ZrRh$_{2}$Ag in P4/mmm by hybrid DFT (HSE06) => theoretical band gap 0.0 eV
yttrium vanadate (YVO$_{4}$) in I4$_{1}$/a, using the ScVO$_{4}$ cell parameters by HSE03 => theoretical band gap 4.2 eV [observed: unstrained YVO4 (I41/amd): band gap = 3.5 eV]
LaK2RbCl6 in R3, rhombohedral by hybrid DFT (HSE06) => theoretical band gap 6.7 eV
GaAl3Sb4 in P-4m2 by DFT (PBEsol) => theoretical band gap 0.8 eV